r2SCAN meta-GGA predicts that orthorhombic ordered PtSe0.5S0.5 in Fmmm (-0.75% uniaxial deformation along [100]) has a cell volume per atom of 20 A^3/atom.

LDA (VWN) predicts that TiSnO4 in I41/amd has a calculated band-gap energy of 2.8 eV.

DFT-LDA predicts that monoclinic LaAlTa2O8 in P2/m has a calculated E_g (direct) of 2.419 eV.

HISS+SOC gives monoclinic ordered Hf0.5Ti0.5Te2 in P2/m (P = 4.5 GPa) a mean density of states in a window of roughly ±0.2 eV centred on E_F of 0.187 states/eV per atom.

DFT (PBEsol) gives triclinic SrAs2Se4 in P1 a cell volume per atom of 28 A^3/atom.

DFT (PBEsol) gives monoclinic Au2Ga2P2SbAs in P2 a Debye temperature from elastic constants of 206.3 K.

r2SCAN meta-GGA gives orthorhombic K4SiGeSb4 in I222 a calculated E_g (direct) of 0.617 eV.

HSE06 hybrid DFT predicts that GaBiTe2 in C2/m has a calculated band-gap energy of 0.5 eV.

PET-OMat-S (machine-learned potential) predicts that La2Co4B2SiGe in Amm2 has a bulk modulus of 114 GPa.

DFT (PBEsol) predicts that hexagonal ZrCuIn in P6_3/mmc (remark: doubtful) has an intrinsic resistivity at 300 K of 33 μΩ·cm.

DFT (PBEsol) gives cubic Ca2AuSi in Fm-3m a cell volume per atom of 22 A^3/atom.

SCAN gives tetragonal Hf3ZrC2N2 in P4mm a cell volume per atom of 12 A^3/atom.

HSE06 hybrid DFT predicts that Ga2AlAs3 in P3m1 has a calculated band-gap energy of 1.5 eV.

DFT (PBEsol) predicts that trigonal InGa3PSb3 in P3m1 (-1% uniaxial deformation along [1-100]) (remark: without LO-TO splitting) has a top zone-centre optical mode of 312 1/cm.

PET-OMat-S (machine-learned potential) gives tetragonal LiGa2Ge in P4/mmm a G_VRH of 22.06 GPa, a Young's modulus (Voigt–Reuss–Hill average) of 59.48 GPa, an elastic stiffness c11 of 89.00 GPa, an elastic stiffness c12 of 46.87 GPa, an elastic stiffness c13 of 57.24 GPa and an elastic stiffness c33 of 87.05 GPa.

r2SCAN meta-GGA predicts that trigonal RbCdBiI6 in P312 (P = 6 GPa) has a volume change of -22.60 %.

HSE06 hybrid DFT gives tetragonal Rb2ZnSnTe4 in I-42m (remark: without LO-TO splitting) a top zone-centre optical mode of 204 1/cm.

DFT (PBEsol) predicts that MoSi2-type Au2Al in I4/mmm ((110) biaxial strain, ε = +1%) has a mean density of states in a window of roughly ±0.2 eV centred on E_F of 0.235 states/eV per atom, a ⟨v_F⟩ of 11.60 10⁵ m/s, an elastic strain energy of 1.972 meV per atom and a ⟨σ_∥⟩ (tension positive) of 1.803 GPa.

HISS predicts that tetragonal SrAg2P2 in I4/mmm has a calculated band-gap energy of 0.0 eV.

r2SCAN+D3(BJ) gives tetragonal CsRb2TaTe4 in I-42m a CBM effective mass of 0.80 m0.

DFT (PBEsol) gives orthorhombic Y2HfZrSb2 in Immm a mean density of states in a window of roughly ±0.4 eV centred on E_F of 0.903 states/eV per atom, a frequency of the highest optical mode at Γ in the computed cell of 212.9 1/cm and an E_mix (ref. YZrSb and YHfSb, both I4/mmm) of 0.432 meV per atom.

DFT (PBEsol) predicts that quaternary Heusler MnCoNiSn has a calculated band-gap energy of 0.0 eV.

DFT-LDA predicts that tetragonal FeZn3Te4 in P-42m (remark: doubtful: it includes the strain energy of another functional's geometry) has a ΔH_f of -0.2 eV per atom.

PBE0-1/3 predicts that monoclinic Ga2AlAsS3 in Cm has a Debye temperature from elastic constants of 331.3 K.